DFT results

compound; space group; case; functional; remark; result
PtAl2; Fm-3m; isolated 0.21 nm thick (110) slab, 1 atomic layer, 300 K, current along [001]; PBEsol on rescaled r²SCAN geometries; not checked against measurements; "Sharvin conductance per unit width with EF shifted by -0.2 eV 2.07 G₀/nm; Sharvin conductance per unit width with EF shifted by -0.1 eV 2.39 G₀/nm; Sharvin conductance per unit width with EF shifted by +0.1 eV 2.92 G₀/nm; Sharvin conductance per unit width with EF shifted by +0.2 eV 3.08 G₀/nm"
surface reaction Si3H8_ad → SiH3SiHSiH3_ad + H_ad on Si-terminated NbSi2(10-12) in the presence of 6.5 coadsorbed Br per nm²; -; 1.53 nm² cell; harmonic transition-state theory on RPBE//rev-vdW-DF2; "the surface itself rearranges; the layer rearranges into a higher form than its reference, and a lower one may exist; the barrier may be far too high, as the top wasn't joined to the reactant; getting through the layer probably has a higher barrier; no saddle, as the path falls straight to the products"; log10(reaction probability per collision from the gas) at 300 °C, site blocking by the layer ignored -25.6
zinc-blende CdTe; F-43m; Rh on Cd's site; HSE06 hybrid DFT; "spin-orbit coupling matters here, and is left out; less sure for a partly filled d or f shell; a charge may not be stable"; "ε(1+/0) − Ev 0.03 eV; Ec − ε(1+/0) 1.54 eV"
Ru diffusion along the coincidence-site-lattice interface between Mo(110) and Ti-terminated TiN(111); -; matched at 14:13 surface cells, rotated by 0.8°, TiN strained by 0.2% and -2.7%; RPBE; "the same calculation in r2SCAN missed its lab check; an idealized interface"; "Q along [-111] (formation + migration) 3.61 eV; Q along [1-12] (formation + migration) 3.61 eV"
arsenic dangling bond with three Ga neighbours plus an added H atom, near the interface of a HfO2 on GaAs(110) stack; -; 1.1 Å into the GaAs from interface 2, the lower (110) face of GaAs against HfO2; HISS; "one site in one model; one charge is only metastable; a lower structure may be missing; the passivant doesn't stay bonded at the defect; the defect moves or rebonds away from this site; its depth differs with its charge; the same calculation in HSE06 missed its lab check"; energy of the 0/-1 transition level relative to the valence-band edge of GaAs 1.77 eV
hexagonal La2O3; -; Sr_La, net spin 1 μB at charge 0 and 0 μB at charge -1; HISS; "the same atoms are lower as another defect; the host also self-traps holes; such values missed their lab check"; vertical optical transition energy for hole ionization at q = 0 2.19 eV
surface reaction Ir(CH2CHCH2)3(ads) → Ir(CH2CHCH2)2(ads) + CH2CHCH2(ads) on CO-covered Ir(111) (5.6 CO per nm²); -; 1.61 nm² cell; r²SCAN+rVV10//rev-vdW-DF2; "the same calculation in rev-vdW-DF2 missed its lab check on clean surfaces' barriers; the barrier may be too high, as the path starts above the reactants' lowest state; no saddle was found on the path; it binds differently on the clean surface; the clean surface's value is doubtful"; coverage-induced shift of the proposed path's energy maximum (vs. clean surface, gas-phase reference) 0.64 eV
reaction SiF2(NH2)(NHSiH3) + H2O2 → SiH3(NH2) + SiF2(NH2)(OOH) in aqueous solution; -; undissociated molecules at 1 mol/L in pure water, no explicit solvent; LC-ωPBE-D3(BJ)/SMD//B3LYP-D4; checked against only a few measurements; reaction free energy at 25 °C 4.7 kJ mol⁻¹
HfSiO4; I41/amd; Be on Hf's site; DD-RSH-CAM; -; "ε(3+/2+) − Ev 1.55 eV; Ec − ε(3+/2+) 7.35 eV; ε(2+/0) − Ev 2.16 eV; Ec − ε(2+/0) 6.73 eV"
polar orthorhombic (Pca21) HfO2 with Si on 3.12% of the cation sites and Sn on 3.12% of the cation sites; -; stress-free, one quasi-random Hf30SiSnO64 cell, uniform polarization reversal with the polar and spacer layers swapping roles; DFT-LDA; not checked against measurements; "energy offset of the reversed-polarization state from the starting state, without dopant migration 1.5 meV per formula unit; spontaneous polarisation along c, taken as half the switched charge 51.3 μC cm⁻²"
gas-phase dissociative ionization e⁻ + Hdmap → CH3CH(CH2)OH + NMe2⁺ (rearranged) + 2 e⁻; -; parent molecule: 1-dimethylamino-2-propanol; r²SCAN-D4//ωB97X-D3(BJ); -; thermodynamic energy threshold E_thr at 0 K 9.02 eV
interstitial W in amorphous GeS2; -; charge +2, Fermi level at mid-gap, mean over cells' lowest sites; DD-PBE0 on r²SCAN geometries; "not checked against measurements; a learned potential made the glass; the guest binds to a flaw of the glass in some cells"; solution energy relative to a free tungsten atom -7.04 eV
MoOCl3 + SiH2Cl2 → MoH(O)Cl2 + SiHCl3 (gas-phase ligand exchange); -; -; r²SCAN-D4//ωB97X-D3(BJ); not checked against measurements; H(products) − H(reactants) at 298 K 2.1 kJ mol⁻¹
rutile GeO2; -; V_O–V_O complex, charge +1, spin 1/2, about C2h symmetry, nucleus: O with 3 Ge at 1.87 to 1.92 Å, 4.45 Å from the atom with the most spin, mean of 2 alike; HSE06 hybrid DFT; -; "oxygen-17 hyperfine interaction tensor eigenvalue closest to zero -2.58 MHz; ¹⁷O HFC principal value Aii (second largest in magnitude) -2.60 MHz; oxygen-17 hyperfine interaction tensor eigenvalue farthest from zero -3.92 MHz; core-polarization contribution to the ¹⁷O isotropic hyperfine coupling constant 0.28 MHz"
the reaction Al(CH3CH(CH2)CH3)(Me-amd)* → Al(CH3CH(CH2)CH3)* + Me-amd* on Al/Cu-terminated η2-CuAl(001) (axes b < c < a); -; Me-amd: N,N'-dimethylacetamidinate; harmonic transition-state theory on optB88-vdW//rev-vdW-DF2; "the same calculation in rev-vdW-DF2 missed its lab check on barriers; a much lower path may exist"; "log10 k_fwd (s⁻¹) at 200 °C 2.0; log10 k_fwd (s⁻¹) at 300 °C 4.1; log10 k_fwd (s⁻¹) at 400 °C 5.6; log10 kb (s⁻¹ per site, unit coverages) at 300 °C 6.8"
P-4m2 phase of GaAlAs2 with zinc substituted for 3.12% of its aluminum atoms (3.4×10²⁰ dopants per cm³); -; ordered alloy, periodic array of neutral dopants, at the undoped r2SCAN lattice, no spin-orbit coupling; TASK on r²SCAN geometries; not checked against measurements; E_VBM − EF of the pure host at equal hole concentration with a homogeneous compensating background charge 0.126 eV
Ti-site Li in amorphous TiSi; -; mean over sites; r2SCAN meta-GGA; "not checked against measurements; a learned potential made the glass; only 2 sites gave a value; sites were chosen for an easy hop of the host's atom"; ΔEa vs Ti self-diffusion, vacancy hop (barrier difference − binding) -0.76 eV
amorphous Hf2Si2O5N2; -; one H2 molecule, at one cell's lowest site, centred 2.5 Å from the nearest atom of the undisturbed glass, closest contact H to O 2.47 Å; r²SCAN on r²SCAN+rVV10 geometries; "not checked against measurements; a learned potential made the glass"; energy of solution from the gas phase (negative if energetically favourable) 0.15 eV
2H-MoS2; P63/mmc; C on S's site next to C on S's site, 2H polytype, at the measured lattice, charge 0, D3h symmetry, local vibrational mode: the 4th highest of 5, shared by the defect's C and C; r2SCAN meta-GGA; -; ¹²C→¹³C isotope shift of the harmonic frequency with both defect C atoms substituted -15.1 cm^-1
gallium zinc oxide (amorphous, 5 Ga per 1 Zn); -; "O atom (bonded to 3 Ga and 1 Zn; 3.03 Å from the defect) at interstitial H (charge -1; as a hydroxyl; nearest metals Ga at 2.4 Å, Ga at 2.6 Å, Zn at 2.7 Å, Ga at 3.0 Å and Ga at 3.2 Å)"; HSE06 on r²SCAN geometries; "such values missed their lab check; a learned potential made the glass; metals trap two of the electrons; includes a lasting rearrangement of the glass"; ¹⁷O quadrupole coupling C_Q (eQV_zz/h) -3.56 MHz
interstitial C near the interface of Al2O3 on 4H-SiC(0001); -; 1.7 Å into the 4H-SiC from interface 2, the C face, (000-1), of 4H-SiC against Al2O3, bonded to 2 C at charge +2, bonded to 2 C + 1 Si at charge -2; r2SCAN meta-GGA; "one site in one model; shallow levels aren't counted; includes a wider rearrangement of the stack; the defect moves or rebonds away from this site"; "favored charge state with the Fermi energy at the 4H-SiC VBM 2 e; equilibrium charge state at EF = EC in 4H-SiC -2 e"
abstraction WO2Cl2(g) + SiCl3(g) → WO2Cl(g) + SiCl4(g); -; -; r²SCAN-D4//ωB97X-D3(BJ); "the same calculation in ωB97M-V missed its lab check on activation energies; strong spin-orbit coupling is left out"; enthalpy of activation at 298 K (doublet pathway, from separated reactants) 17.1 kJ mol⁻¹
amorphous multicomponent oxide with In, Ga and Zn cations in a mole ratio of 1:3:6; -; "O atom (bonded to 2 In and 2 Zn; 3.19 Å from the defect) at an O vacancy with one H 2.4 Å away (charge -1; as H on metal; the missing O was bonded to 2 In, 1 Ga and 1 Zn; the metals nearest to the vacant site are In at 1.7 Å, Ga at 1.9 Å, Zn at 2.3 Å, In at 2.6 Å and Zn at 3.4 Å)"; r2SCAN meta-GGA; "not checked against measurements; a learned potential made the glass; it may ionize in a larger cell; metals trap two of the electrons, and in HSE06 such forms are almost never as stable as charge +1; without the cell's charged background, about 0.2 eV higher per unit of positive charge; with the core hole its sign may differ"; "initial-state contribution to the O 1s binding energy shift from the average over O atoms in the defect-free film 0.30 eV; initial-state O 1s core-level binding energy shift relative to the same atom in the defect-free structure 0.00 eV"
first transition state in the aqueous oxidation of the Si-Si bond of Si(OH)2-Si on an edge of a ten-atom cage cut from silicon and capped with H, as on a (100) face (a cluster model of silicon) by H2O2 with NH3; -; "3 further explicit waters, etchant at 1 mol/L, its parts already together, multistep oxidation; at this point: Si-O forms"; ωB97M-V/SMD//B3LYP-D4; -; "Wiberg bond index of the Si–Si bond to the leaving group 0.83; central Si atomic charge (IAO) 1.17 e; IAO charge on the leaving Si -0.06 e; Wiberg bond order (WBO) of the forming silicon–oxygen bond 0.19"